Computed values

compound; symmetry; case; method; remark; result
Ag9Al5Ga intermetallic; R3; -; r2SCAN+rVV10; -; calculated band gap 0.0 eV
C2N2Te3; Pnma; at 1 GPa; evGW0@PBEsol; -; calculated smallest direct gap 2.838 eV
ScFeAl2 intermetallic; Cmcm; spins alternating (100) planes; optPBE-vdW; doubtful: it includes the strain energy of another functional's geometry; energy relative to the ferromagnetic start 0.41 meV per Fe atom
KLiZn3O4 (potassium lithium zinc oxide); Cm; +1.5% biaxial strain in the (001) plane; SG4; -; hole mass (harmonic mean over directions) 0.937 m_e
MgHg2ZnSe4 (magnesium mercury zinc selenide); Ama2; -; MACE-MPA-0 (machine-learned potential); -; volume 28 Å³/atom
MoPt5Cu4 intermetallic; P4/mmm; +2% biaxial strain in the (001) plane; EAM (force field); -; "energy relative to the unstrained cell 3.696 meV/atom; mean in-plane stress, positive in tension 2.149 GPa"
FePdNi intermetallic; C2/m; -; DFT (PBEsol); -; lowest optical phonon at the zone centre (negative if imaginary) 145.7 cm⁻¹
Fe3Ni intermetallic; Immm; -; mBEEF; doubtful: it includes the strain energy of another functional's geometry; formation energy -0.1 eV/atom
C22H10Cl4N2; P-1; -; r2SCAN+rVV10; doubtful; hole mass (harmonic mean over directions) 2.866 m_e
LaN (lanthanum nitride); Fm-3m; on the lattice of ThN; r2SCAN meta-GGA; -; "density of states within about 0.2 eV of the Fermi level 0.117 states/eV per atom; shear modulus (Hill average) 78.12 GPa; Young's modulus (Hill average) 203.4 GPa; elastic constant C11 298.8 GPa; elastic constant C12 107.4 GPa; elastic constant C44 68.20 GPa"
MgMnSe2 (magnesium manganese selenide); P-4m2; +2% biaxial strain in the (001) plane; HSE12; -; electron effective mass 0.18 m_e
VTi2C2 (vanadium titanium carbide); P6_3/mmc; on the lattice of HfTi2C2; DFT-LDA; -; density of states within about 0.2 eV of the Fermi level 0.491 states/eV per atom